[revTPSS] PbHg2Zn2S5 (Imm2, No. 44), constrained to the CdHg2Zn2S5 lattice: calculated minimum direct energy gap = 1.506 eV
[PET-OMAD-S (machine-learned potential)] Hf2ZrO6 (Immm, No. 71), at a pressure of 3 GPa: volume per atom = 10.5 A^3/atom
[r²SCAN] CdSiN2 (R3m, No. 160), biaxial ε∥ = -0.5%, (0001) plane: volume per atom = 12.1 A^3/atom
[GGA-PBEsol] NaMn7O7F (P3m1, No. 156), +1.6% strain applied along the [0001] axis (remark: not the ground state): largest local spin magnetic moment μ_spin = 4.457 Bohr magnetons
[r²SCAN] CrFeRh2 (I4/mmm, No. 139) (remark: doubtful: it includes the strain energy of another functional's geometry): total energy with respect to the Pmmm-ordered phase = 13.18 meV atom⁻¹
[GGA-PBEsol] Nb5Al2C3 (R-3m), +2.25% biaxial strain in the (0001) plane, other dimensions held: density of states within about 0.2 eV of the Fermi energy = 0.354 states/eV per atom, direction-averaged in-plane stress σip (positive for tension) = 9.729 GPa
[PBE+D3(BJ)] ordered GaSe0.5S0.5, two-dimensional (2D) nanosheet, +1% uniaxial strain along the shortest lattice vector (remark: doubtful): ionization energy = 5.85 eV
[GGA-PBEsol] PbHf3Se8 (Cmmm), +1.5% uniaxial strain along [010]: density of states within about 0.4 eV of the Fermi energy = 0.434 states/eV per atom, E_strained − E_unstrained = 1.815 meV atom⁻¹, uniaxial stress (tension positive) = 1.461 GPa